DFT results

Q: What does HSE06 give for Al<sub>5</sub>Ga<sub>3</sub>N<sub>4</sub>P<sub>4</sub> (P1)?
A: The average distance between each Al atom and its closest neighbour is 1.928 Å.

Q: What does r2SCAN give for Al<sub>3</sub>Ga<sub>2</sub>NP<sub>4</sub> (Imm2)?
A: The average distance between each Al atom and its closest neighbour is 2.235 Å.

Task: estimate the r2SCAN result for the hafnium aluminum gallium sulfide Hf<sub>4</sub>AlGaS (P-1).
Answer: average distance between each Al atom and its closest neighbour 2.480 Å

Task: estimate the r2SCAN result for Al<sub>6</sub>N<sub>2</sub>P<sub>3</sub>As (Cm).
Answer: average distance between each Al atom and its closest neighbour 2.028 Å